Calculated properties

According to PBEsol, GeSi$_{2}$ in P$\bar{3}$m1 (-1.2% biaxial strain in the (0001) plane ({111} of the parent cubic lattice)) has an a-axis length of 3.854 Å and a lattice parameter c of 9.584 Å.
According to r2SCAN, MgZn3O4 in P3m1 has an a-axis length of 3.251 Å and a lattice parameter c of 20.73 Å.
At the PBE level, InAlO$_{3}$ in C2/m shows an a-axis length of 13.03 Å, a lattice constant b of 3.194 Å, a lattice parameter c of 5.975 Å, a mass per unit volume of 5.166 g/cc, a mean nearest-neighbor separation of 1.855 Å and a ∠(a, c) of the conventional cell of 101.2 degrees.
According to r2SCAN+D3(BJ), a Bi-for-Te substitution ($\mathrm{Bi_{Te}}$) in TlGaSeTe in R3m (substituted fraction x = 1/7) has an a-axis length of 4.130 Å, a lattice parameter c of 24.58 Å, an average distance from the impurity site to the 3 nearest atoms of 2.700 Å and a volumetric strain based on volume per atom of -0.019 %.